PET-OMat-S (machine-learned potential) predicts that ordered Ga0.75Al0.25P0.25Sb0.75 (Cm, no. 8) (under biaxial strain of +1% in the (010) plane) has a lowest optical phonon at the zone centre (negative if imaginary) of 46.39 cm⁻¹. r2SCAN+D3(BJ) gives ZrSSe (P63mc) a lowest optical phonon at the zone centre (negative if imaginary) of 21.48 cm⁻¹. BEEF-vdW gives B5N2P2As (I-4m2) (at 2.5 GPa) a lowest optical phonon at the zone centre (negative if imaginary) of 164.1 cm⁻¹. PET-OMat-S (machine-learned potential) gives MgBeSe2 (Cm) a lowest optical phonon at the zone centre (negative if imaginary) of 61.78 cm⁻¹.